Simulation summary

Task: estimate the r2SCAN+rVV10 result for H2 adsorbed on amorphous WO3 with 4.1 OH per nm² (a model of tungsten's native oxide), carrying the product of Mo(C6H6)2 → Mo(C6H6)* + C6H6 (1.46 nm² cell) (remark: not checked against measurements; one patch of a glass that a learned potential made; the precursor's own reaction is doubtful).
Answer: adsorption energy for molecular (undissociated) adsorption, negative if favourable -0.10 eV

Task: estimate the rev-vdW-DF2//r2SCAN+rVV10 result for (1-ethyl-1,4-cyclohexadiene)(ethylbenzene)ruthenium adsorbed on a full inhibitor layer of acetylacetone (enol) (bound by Hacac → C5H7O2* + ½ H2; 2.7 per nm²), less one molecule per cell, on bare Cu(111) slab (1.48 nm² cell) (remark: not checked against measurements; the inhibitors move aside, over an unknown barrier).
Answer: adsorption energy for molecular (undissociated) adsorption, negative if favourable -0.97 eV

Q: What does rev-vdW-DF2//r2SCAN+rVV10 give for HfCl4 adsorbed on a full inhibitor layer of aniline (bound by aniline → C6H6N* + H*; 1.7 per nm²) on bare amorphous HfO₂ substrate (1.19 nm² cell) (remark: not checked against measurements; one patch of a glass that a learned potential made)?
A: The adsorption energy for molecular (undissociated) adsorption, negative if favourable is -1.88 eV.

Task: estimate the r2SCAN+rVV10 result for MoCl5 adsorbed on a full inhibitor layer of 2,2,6,6-tetramethyl-3,5-heptanedione (enol) (bound by Hthd + OH* → C11H19O2* + H2O; 1.8 per nm²), less one molecule per cell, on amorphous Al2O3 with 7.2 OH per nm² (1.11 nm² cell) (remark: not checked against measurements; energies may be too low, as the slab itself rearranged; one patch of a glass that a learned potential made; the slab has a lower form).
Answer: adsorption energy for molecular (undissociated) adsorption, negative if favourable -2.13 eV

Task: estimate the optB88-vdW//r2SCAN+rVV10 result for tetraisopropoxohafnium adsorbed on a full inhibitor layer of aniline (bound by aniline → C6H6N* + ½ H2; 2.7 per nm²), less one molecule per cell, on bare W(110) slab (1.48 nm² cell) (remark: not checked against measurements).
Answer: adsorption energy for molecular (undissociated) adsorption, negative if favourable -1.38 eV

Task: estimate the rev-vdW-DF2//r2SCAN+rVV10 result for Mo(CO)6 adsorbed on a full inhibitor layer of 1,2,4-triazole (bound by triazole → C2H2N3* + ½ H2; 5.6 per nm²) on bare TiN(100) (1.78 nm² cell) (remark: not checked against measurements).
Answer: adsorption energy for molecular (undissociated) adsorption, negative if favourable -0.54 eV

Task: estimate the rev-vdW-DF2//r2SCAN+rVV10 result for (benzene)(1,3-cyclohexadiene)ruthenium adsorbed on hydroxylated m-ZrO₂(1̄11) with 4.5 bridging OH/nm² (1.33 nm² cell) (remark: not checked against measurements).
Answer: adsorption energy for molecular (undissociated) adsorption, negative if favourable -0.78 eV

Q: What does optB88-vdW//r2SCAN+rVV10 give for bis(acetylacetonato)dicarbonylruthenium adsorbed on bare Co(0001) slab (1.47 nm² cell) (remark: not checked against measurements; crowded by its periodic images; the adsorbed molecule has a nearly broken bond)?
A: The adsorption energy for molecular (undissociated) adsorption, negative if favourable is -1.70 eV.

Task: estimate the r2SCAN+rVV10 result for HfCl4 adsorbed on a full inhibitor layer of aniline (bound by aniline → C6H6N* + ½ H2; 3.9 per nm²) on bare cubic TaN(100), distorted (1.54 nm² cell) (remark: not checked against measurements; its electronic state is in doubt; the ideal slab's distortion is peculiar to this cell).
Answer: adsorption energy for molecular (undissociated) adsorption, negative if favourable -0.57 eV

Task: estimate the HSE06-D3(BJ)//r2SCAN+rVV10 result for H2 adsorbed on methylated amorphous SiO2 (a model of SiOCH), with 2.8 Si-CH3 and 1.4 OH per nm², carrying the product of O-H* + Ru(acac)2(CO)2 → O-Ru(acac)(CO)2* + Hacac (1.45 nm² cell) (remark: not checked against measurements; one patch of a glass that a learned potential made; the slab may have a lower form).
Answer: adsorption energy for molecular (undissociated) adsorption, negative if favourable -0.39 eV

Task: estimate the HSE06-D3(BJ)//r2SCAN+rVV10 result for MoO2Cl2 adsorbed on a full inhibitor layer of aniline (bound by aniline + OH* → C6H6N* + H2O; 3.6 per nm²), less one molecule per cell, on wurtzite-structure (B4) CoO(0001) with 5.7 bridging OH per nm², standing in for the native oxide of cobalt (1.40 nm² cell) (remark: not checked against measurements; includes a rearrangement of the surface).
Answer: adsorption energy for molecular (undissociated) adsorption, negative if favourable -2.17 eV

Task: estimate the rev-vdW-DF2//r2SCAN+rVV10 result for HfCl4 adsorbed on a full inhibitor layer of butyl(dimethylamino)dimethylsilane (bound by SiMe2(nBu)(NMe2) → SiC8H20N* + ½ H2; 1.9 per nm²), less one molecule per cell, on bare Ru(0001) slab (1.57 nm² cell) (remark: not checked against measurements).
Answer: adsorption energy for molecular (undissociated) adsorption, negative if favourable -2.83 eV